We ran PET-OMat-S (machine-learned potential) on Rh3Pd3Zn3In2Ga (space group Cmm2, orthorhombic) and found that its Voigt–Reuss–Hill shear modulus is 43.57 GPa, its Young's modulus (Voigt–Reuss–Hill average) is 118.7 GPa, its maximum zone-centre vibrational frequency of the computational cell is 211.4 cm-1, its Poisson's ratio (Hill) is 0.362, its longitudinal sound velocity vl (polycrystalline) is 4.448 km s⁻¹ and its polycrystalline transverse sound velocity is 2.070 km s⁻¹.
When SrGa2S2Se2 (space group Cccm, orthorhombic) is calculated with PET-MAD-S 1.6+D3(BJ) (machine-learned potential), the Voigt–Reuss–Hill shear modulus is 23.98 GPa, the Young's modulus (Voigt–Reuss–Hill average) is 59.80 GPa, the Poisson's ratio (Hill) is 0.247, the longitudinal sound velocity vl (polycrystalline) is 4.080 km s⁻¹, the polycrystalline transverse sound velocity is 2.366 km s⁻¹ and the Debye temperature from elastic wave velocities is 267.8 K.
When LaAuAl (space group P-62m) is calculated with SevenNet-0 (machine-learned potential), the Voigt–Reuss–Hill shear modulus is 13.86 GPa, the Young's modulus (Voigt–Reuss–Hill average) is 39.12 GPa, the single-crystal elastic constant C11 is 83.42 GPa, the single-crystal elastic constant C12 is 58.58 GPa, the single-crystal elastic constant C13 is 72.93 GPa and the single-crystal elastic constant C33 is 112.5 GPa.
We ran PET-OMat-S (machine-learned potential) on AgCuHgSiSe4 (space group I-4, tetragonal) and found that its Voigt–Reuss–Hill shear modulus is 18.83 GPa, its Young's modulus (Voigt–Reuss–Hill average) is 50.46 GPa, its single-crystal elastic constant C11 is 69.26 GPa, its single-crystal elastic constant C12 is 45.35 GPa, its single-crystal elastic constant C13 is 44.49 GPa and its single-crystal elastic constant C33 is 65.42 GPa.
We ran EAM (force field) on CoPdNi4 (space group P3m1, trigonal) and found that its Voigt–Reuss–Hill shear modulus is 64.72 GPa, its Young's modulus (Voigt–Reuss–Hill average) is 171.8 GPa, its single-crystal elastic constant C11 is 277.4 GPa, its single-crystal elastic constant C12 is 123.8 GPa, its single-crystal elastic constant C13 is 101.2 GPa and its single-crystal elastic constant C33 is 288.7 GPa.
When NiSnSb (space group R-3m, rhombohedral) is calculated with PET-OMat-S (machine-learned potential), the Voigt–Reuss–Hill shear modulus is 16.81 GPa, the Young's modulus (Voigt–Reuss–Hill average) is 47.00 GPa, the single-crystal elastic constant C11 is 97.65 GPa, the single-crystal elastic constant C12 is 60.93 GPa, the single-crystal elastic constant C13 is 70.85 GPa and the single-crystal elastic constant C33 is 89.33 GPa.
When Rb2Cs2ThO4 (space group C2/m, monoclinic) is calculated with SevenNet-l3i5 (machine-learned potential), the Voigt–Reuss–Hill shear modulus is 11.74 GPa, the Young's modulus (Voigt–Reuss–Hill average) is 29.81 GPa, the Poisson's ratio (Hill) is 0.270, the longitudinal sound velocity vl (polycrystalline) is 2.716 km s⁻¹, the polycrystalline transverse sound velocity is 1.525 km s⁻¹ and the Debye temperature from elastic wave velocities is 168.8 K.
When TiFeIrZn (space group F-43m, cubic) is calculated with MACE-MPA-0 (machine-learned potential), the Voigt–Reuss–Hill shear modulus is 68.82 GPa, the Young's modulus (Voigt–Reuss–Hill average) is 183.6 GPa, the single-crystal elastic constant C11 is 232.2 GPa, the single-crystal elastic constant C12 is 160.1 GPa, the single-crystal elastic constant C44 is 105.9 GPa and the Poisson's ratio (Hill) is 0.334.
We ran PET-OMat-S (machine-learned potential) on Ta2Pd (space group I4/mcm) and found that its Voigt–Reuss–Hill shear modulus is 68.04 GPa, its Young's modulus (Voigt–Reuss–Hill average) is 183.7 GPa, its single-crystal elastic constant C11 is 301.4 GPa, its single-crystal elastic constant C12 is 176.9 GPa, its single-crystal elastic constant C13 is 126.0 GPa and its single-crystal elastic constant C33 is 371.6 GPa.
We ran PET-OMat-S (machine-learned potential) on CaNi4S4O4 (space group C2/m) (remark: doubtful: it relaxed to a cell whose proportions differ from the given one's by over 8%) and found that its Voigt–Reuss–Hill shear modulus is 31.94 GPa, its Young's modulus (Voigt–Reuss–Hill average) is 82.04 GPa, its maximum zone-centre vibrational frequency of the computational cell is 638.6 cm-1, its Poisson's ratio (Hill) is 0.284, its longitudinal sound velocity vl (polycrystalline) is 5.109 km s⁻¹ and its polycrystalline transverse sound velocity is 2.805 km s⁻¹.
When Ta2GeC (space group P63/mmc, hexagonal) is calculated with MACE-MPA-0 (machine-learned potential), the Voigt–Reuss–Hill shear modulus is 105.7 GPa, the Young's modulus (Voigt–Reuss–Hill average) is 274.8 GPa, the single-crystal elastic constant C11 is 362.8 GPa, the single-crystal elastic constant C12 is 156.3 GPa, the single-crystal elastic constant C13 is 180.7 GPa and the single-crystal elastic constant C33 is 301.8 GPa.
We ran MACE-MPA-0 (machine-learned potential) on Ga7P2Bi4Sb (space group R3m, rhombohedral) and found that its Voigt–Reuss–Hill shear modulus is 18.00 GPa, its Young's modulus (Voigt–Reuss–Hill average) is 48.09 GPa, its single-crystal elastic constant C11 is 73.36 GPa, its single-crystal elastic constant C12 is 35.94 GPa, its single-crystal elastic constant C13 is 33.27 GPa and its single-crystal elastic constant C33 is 88.58 GPa.
We ran PET-MAD-S 1.6 (machine-learned potential) on BaSr3AsGe3 (space group Pmm2) and found that its Voigt–Reuss–Hill shear modulus is 24.67 GPa, its Young's modulus (Voigt–Reuss–Hill average) is 61.17 GPa, its Poisson's ratio (Hill) is 0.240, its longitudinal sound velocity vl (polycrystalline) is 3.866 km s⁻¹, its polycrystalline transverse sound velocity is 2.262 km s⁻¹ and its Debye temperature from elastic wave velocities is 240.8 K.
When ordered CaZn0.5Cd1.5GaAl (space group C2, monoclinic) is calculated with PET-OMat-S (machine-learned potential), the Voigt–Reuss–Hill shear modulus is 24.66 GPa, the Young's modulus (Voigt–Reuss–Hill average) is 63.45 GPa, the maximum zone-centre vibrational frequency of the computational cell is 249.7 cm-1, the E_mix (ref. CaZn2GaAl and CaCd2GaAl, both Imm2) is 6.256 meV per atom, the Poisson's ratio (Hill) is 0.286 and the longitudinal sound velocity vl (polycrystalline) is 4.037 km s⁻¹.
When Mn3ReGa4Si4 (space group I4mm, tetragonal) is calculated with DFT-PBEsol, the Voigt–Reuss–Hill shear modulus is 133.1 GPa, the Young's modulus (Voigt–Reuss–Hill average) is 322.4 GPa, the maximum zone-centre vibrational frequency of the computational cell is 455.1 cm-1, the E_mix (ref. ReGaSi and MnGaSi, both P4/nmm) is 19.73 meV per atom, the Poisson's ratio (Hill) is 0.211 and the longitudinal sound velocity vl (polycrystalline) is 6.651 km s⁻¹.
When CuAl3P2S2 (space group P-4m2) is calculated with PET-OMat-S (machine-learned potential), the Voigt–Reuss–Hill shear modulus is 39.80 GPa, the Young's modulus (Voigt–Reuss–Hill average) is 102.6 GPa, the single-crystal elastic constant C11 is 148.3 GPa, the single-crystal elastic constant C12 is 35.34 GPa, the single-crystal elastic constant C13 is 62.46 GPa and the single-crystal elastic constant C33 is 112.8 GPa.
We ran PET-MAD-S 1.6 (machine-learned potential) on InGa5P3As3 (space group P3m1, trigonal) and found that its Voigt–Reuss–Hill shear modulus is 40.74 GPa, its Young's modulus (Voigt–Reuss–Hill average) is 102.0 GPa, its single-crystal elastic constant C11 is 125.8 GPa, its single-crystal elastic constant C12 is 44.78 GPa, its single-crystal elastic constant C13 is 29.64 GPa and its single-crystal elastic constant C33 is 155.6 GPa.
When CaFeS2O8 (space group C2/m, monoclinic) is calculated with DFT-PBEsol, the Voigt–Reuss–Hill shear modulus is 32.53 GPa, the Young's modulus (Voigt–Reuss–Hill average) is 82.77 GPa, the maximum spin magnetic moment on a single atom is 3.442 μ_B, the Poisson's ratio (Hill) is 0.272, the longitudinal sound velocity vl (polycrystalline) is 5.707 km s⁻¹ and the polycrystalline transverse sound velocity is 3.193 km s⁻¹.
We ran EAM (force field) on CoCu7 (space group Fmmm, orthorhombic) and found that its Voigt–Reuss–Hill shear modulus is 51.34 GPa, its Young's modulus (Voigt–Reuss–Hill average) is 136.5 GPa, its maximum zone-centre vibrational frequency of the computational cell is 285.4 cm-1, its Poisson's ratio (Hill) is 0.330, its longitudinal sound velocity vl (polycrystalline) is 4.762 km s⁻¹ and its polycrystalline transverse sound velocity is 2.401 km s⁻¹.
When Ba3SnTe4 (space group Pm-3m, cubic) is calculated with PET-OMAD-S (machine-learned potential), the Voigt–Reuss–Hill shear modulus is 16.43 GPa, the Young's modulus (Voigt–Reuss–Hill average) is 42.51 GPa, the maximum zone-centre vibrational frequency of the computational cell is 118.7 cm-1, the Poisson's ratio (Hill) is 0.293, the longitudinal sound velocity vl (polycrystalline) is 3.203 km s⁻¹ and the polycrystalline transverse sound velocity is 1.733 km s⁻¹.
We ran PET-OMAD-S (machine-learned potential) on ordered InP0.625Sb0.375 (space group Pm, monoclinic) and found that its Voigt–Reuss–Hill shear modulus is 22.94 GPa, its Young's modulus (Voigt–Reuss–Hill average) is 60.17 GPa, its Poisson's ratio (Hill) is 0.312, its hardness (Vickers, empirical estimate) is 3.463 GPa, its longitudinal sound velocity vl (polycrystalline) is 3.999 km s⁻¹ and its polycrystalline transverse sound velocity is 2.092 km s⁻¹.
When ordered WTaSi3.5Ge0.5 (space group I4mm, tetragonal) is calculated with PET-MAD-S 1.6 (machine-learned potential), the Voigt–Reuss–Hill shear modulus is 153.3 GPa, the Young's modulus (Voigt–Reuss–Hill average) is 356.6 GPa, the single-crystal elastic constant C11 is 378.7 GPa, the single-crystal elastic constant C12 is 40.73 GPa, the single-crystal elastic constant C13 is 81.12 GPa and the single-crystal elastic constant C33 is 432.2 GPa.
When Li3Sc3Ag3Al2Ga (space group Imm2, orthorhombic) is calculated with MACE-MPA-0 (machine-learned potential), the Voigt–Reuss–Hill shear modulus is 34.79 GPa, the Young's modulus (Voigt–Reuss–Hill average) is 89.59 GPa, the maximum zone-centre vibrational frequency of the computational cell is 375.9 cm-1, the E_mix (ref. LiScAgAl and LiScAgGa, both F-43m) is 1.435 meV per atom, the Poisson's ratio (Hill) is 0.288 and the longitudinal sound velocity vl (polycrystalline) is 4.887 km s⁻¹.
When ordered ZrNiGe0.5Si0.5 (space group P4mm, tetragonal) is calculated with MACE-MPA-0 (machine-learned potential), the Voigt–Reuss–Hill shear modulus is 83.57 GPa, the Young's modulus (Voigt–Reuss–Hill average) is 212.4 GPa, the single-crystal elastic constant C11 is 237.5 GPa, the single-crystal elastic constant C12 is 103.0 GPa, the single-crystal elastic constant C13 is 118.8 GPa and the single-crystal elastic constant C33 is 232.9 GPa.